{"formula": "CaTa2Ru3", "sg": "P4/mmm", "xc": "DFT-r2SCAN", "average Bader charge of Ca [e]": 1.24, "average Bader charge of Ta [e]": 1.34, "average Bader charge of Ru [e]": -1.30}
{"formula": "Ba4Ag3Al", "sg": "Pmm2", "xc": "DFT-r2SCAN", "average Bader charge of Ba [e]": 1.08, "average Bader charge of Ag [e]": -1.18, "average Bader charge of Al [e]": -0.77}